1T-tantalum disulfide, Sc substituting for Ta, dopant: Sc, 11.1%
functional: r2SCAN+D3(BJ)
lattice parameter along the a axis: 3.403 Å
c-axis lattice parameter: 5.898 Å
mean dopant–neighbour distance over the 6 closest atoms: 2.526 Å
relative change in volume per atom: 2.055 %

Ga2Al3P3As2 (010) (space group Cm, no. 8), film thickness 5.9 Å
functional: DFT (PBEsol)
ionization energy: 5.43 eV

In2TeSe (space group P3m1)
functional: DFT-LDA
remark: doubtful: it includes the strain energy of another functional's geometry
E_f: -0.35 eV/atom

SnSiGe2 (space group P-4m2), neutral Si vacancy, 32-atom cell
functional: DFT-LDA
theoretical ε(lowest unoccupied) − ε(highest occupied): 0.000 eV

NbTaC2 (110) (space group P4/mmm, no. 123), film thickness 11.2 Å
functional: DFT (PBEsol)
remark: doubtful: it includes the strain energy of another functional's geometry
γ_surf: 1.89 J/m²

hcp Rh (space group P63/mmc), (0001) surface, 6.5 Å film
functional: DFT-LDA
electronic DOS in a window of about ±0.2 eV centered on the Fermi energy: 2.004 states/eV per atom

zinc rhodium oxide spinel, neutral Rh antisite on the Zn site, supercell size: 56 atoms
functional: DFT (PBE)
mean radial shift ⟨Δr⟩ of the defect's first neighbours (negative if inward): 0.079 Å
greatest distance moved by any host atom: 0.079 Å

AgCuSn (space group I4/mmm), (001) surface, 6.6 Å film
functional: PET-OMAD-S (machine-learned potential)
γ_surf: 0.71 J/m²

Co3PtPd8Ni4 (space group R3m)
functional: DFT (PBEsol)
volume: 13.0 A^3/atom

Zr3CN2 (space group Immm, no. 71)
functional: DFT (PBEsol)
lattice parameter along the a axis: 3.249 Å
length of lattice vector b: 4.584 Å
c-axis lattice parameter: 9.755 Å
crystal density: 7.171 g/cm^3
mean NN distance: 2.289 Å
minimum interatomic distance: 2.287 Å

MoP (space group P-6m2), (11-20) surface, 6.5 Å film
functional: DFT (PBE)
vacuum work function: 4.57 eV

ZrHf3O8 (100) (space group Cmmm, no. 65), film thickness 10.3 Å
functional: r2SCAN+D3(BJ)-ATM
E_vac − E_CBM: 4.15 eV

Pb4SnSe5 (100) (space group I4/mmm, no. 139), film thickness 8.8 Å
functional: DFT (r2SCAN)
E_vac − E_CBM: 3.58 eV

Ta2V (space group I4/mmm, no. 139)
functional: vdW-DF-cx
electronic DOS in a window of about ±0.2 eV centered on the Fermi energy: 1.472 states/eV per atom
avg. Fermi velocity vF: 4.115 10⁵ m/s

In2GaAs2Sb (space group Imm2), (100) surface, 8.8 Å film
functional: PET-MAD-S 1.6 (machine-learned potential)
γ_surf: 0.54 J/m²

In3GaN4 (space group P3m1), neutral In vacancy (site 1 of 3), 32-atom cell
functional: HSE06+D3(BJ)
cell spin magnetic moment: 3 Bohr magnetons
largest local magnetic moment (spin contribution): 0.558 Bohr magnetons

Y2PCl3 (space group P4/mmm, no. 123), neutral P self-interstitial, supercell size: 24 atoms
functional: DFT (r2SCAN)
greatest distance moved by any host atom: 0.248 Å

Cu2HgZn (space group Pmmm, no. 47)
functional: DFT (PBEsol)
remark: without LO-TO splitting
maximum zone-center phonon frequency (no LO-TO splitting): 202 cm-1

TaNbAsP (100) (space group Imm2, no. 44), film thickness 8.4 Å
functional: DFT (PBEsol)
γ_surf: 2.72 J/m²

rock-salt AgCl (space group Fm-3m), (110) surface, 15.4 Å film
functional: DFT (PBEsol)
E_vac − E_CBM: 4.71 eV
experiment: AgCl (Fm-3m): electron affinity = 3 eV

Ti2NbN3 (110) (space group I4/mmm, no. 139), film thickness 6.4 Å
functional: DFT (PBEsol)
vacuum work function: 2.97 eV

Ga4AlSb5 (100) (space group Imm2, no. 44), film thickness 4.4 Å
functional: DFT (PBE)
E_vac − E_CBM: 3.87 eV

WHf3Se8 (space group Pmm2), As substituting for Se (site 4 of 4), 1 in 16
functional: rVV10
electronic DOS in a window of about ±0.4 eV centered on the Fermi energy: 0.447 states/eV per atom

Ni3AuIn2 (space group I4mm)
functional: DFT (r2SCAN)
remark: doubtful: it includes the strain energy of another functional's geometry
E_f: -0.04 eV/atom